Simulation summary

1. Cl substituting for one Al atom at a depth of 4.0 Å in Al-terminated Al₃Ta(110): BEEF-vdW on rescaled rev-vdW-DF2 geometries (remark: the same calculation in rev-vdW-DF2 missed its lab check on pure metals) substitution energy (Cl taken from gaseous HCl minus ½ H2, Al returned to solid Al) 3.84 eV
2. Ru-doped stepped Rh(211) (one dopant atom on the Rh site 2.2 Å below the surface): rev-vdW-DF2 (remark: this method missed its lab check on pure metals) substitution energy (Ru taken from solid Ru, Rh returned to solid Rh) 0.00 eV, segregation energy (from the like site 4.5 Å deep, negative if this site is favored) -0.04 eV
3. In_Ru defect 2.2 Å beneath the CsCl-type RuSi(110) surface with mixed Ru/Si termination: RPBE on rescaled rev-vdW-DF2 geometries (remark: the same calculation in rev-vdW-DF2 missed its lab check on pure metals) substitution energy (In taken from gaseous InH3 minus 3/2 H2, Ru returned to solid Ru) 1.81 eV, segregation energy (from the like site 4.2 Å deep, negative if this site is favored) -0.90 eV
4. substitutional Al at the Si site 3.0 Å below the Co/Si-terminated CoSi(100) surface: RPBE on rescaled rev-vdW-DF2 geometries (remark: the same calculation in rev-vdW-DF2 missed its lab check on pure metals; the clean slab may be magnetic) substitution energy (Al taken from solid Al, Si returned to solid Si) 0.06 eV
5. substitutional Cl at the Ru site 4.2 Å below the Al/Ru-terminated RuAl(110) surface: BEEF-vdW on rescaled rev-vdW-DF2 geometries (remark: the same calculation in rev-vdW-DF2 missed its lab check on pure metals) substitution energy (Cl taken from gaseous HCl minus ½ H2, Ru returned to solid Ru) 3.60 eV
6. Al/Sc-terminated Al₃Sc(111) with one outermost Al atom replaced by Br, bromine relaxes away from the ideal site: rev-vdW-DF2 (remark: this method missed its lab check on pure metals; metastable, as the impurity lies lower away from the site) substitution energy (Br taken from gaseous HBr minus ½ H2, Al returned to solid Al) -0.75 eV, segregation energy (from the like site 4.9 Å deep, negative if this site is favored) -2.28 eV
7. Ni substituting for one Si atom at a depth of 2.7 Å in Si-terminated IrSi(011), axis convention b < a < c: r2SCAN+rVV10 on rescaled rev-vdW-DF2 geometries (remark: the same calculation in rev-vdW-DF2 missed its lab check on pure metals) substitution energy (Ni taken from ferromagnetic solid Ni, Si returned to solid Si) 3.01 eV, segregation energy (from the like site 4.5 Å deep, negative if this site is favored) 0.08 eV
8. substitutional As atom in the top layer of Nb(110): r2SCAN+rVV10 on rescaled rev-vdW-DF2 geometries (remark: the same calculation in rev-vdW-DF2 missed its lab check on pure metals) substitution energy (As taken from gaseous AsH3 minus 3/2 H2, Nb returned to solid Nb) -2.84 eV, segregation energy (from the like site 4.6 Å deep, negative if this site is favored) -0.87 eV
9. Ru in place of one Si atom 3.8 Å below the Co/Si-terminated CoSi2(110) surface: r2SCAN+rVV10 on rescaled rev-vdW-DF2 geometries (remark: the same calculation in rev-vdW-DF2 missed its lab check on pure metals) substitution energy (Ru taken from solid Ru, Si returned to solid Si) 0.92 eV
10. substitutional W at the Ni site 0.5 Å below the Ni/Si-terminated NiSi(111) surface, axis convention b < a < c: BEEF-vdW on rescaled rev-vdW-DF2 geometries (remark: the same calculation in rev-vdW-DF2 missed its lab check on pure metals) substitution energy (W taken from solid W, Ni returned to ferromagnetic solid Ni) 2.21 eV, segregation energy (from the like site 4.0 Å deep, negative if this site is favored) 0.41 eV
11. Nb substituting for one Si atom at a depth of 1.4 Å in Si-terminated NiSi₂(111): r2SCAN+rVV10 on rescaled rev-vdW-DF2 geometries (remark: the same calculation in rev-vdW-DF2 missed its lab check on pure metals) substitution energy (Nb taken from solid Nb, Si returned to solid Si) 1.15 eV, segregation energy (from the like site 4.6 Å deep, negative if this site is favored) 0.28 eV
12. Pt atom occupying an Ta site in amorphous Ta₃₆Si₁₄N₅₀, averaged over sites: r²SCAN (remark: not checked against measurements; a learned potential made the glass; the glass settled further at some sites; only 1 site gave a value) substitution energy (against bulk Pt and bulk Ta) 1.36 eV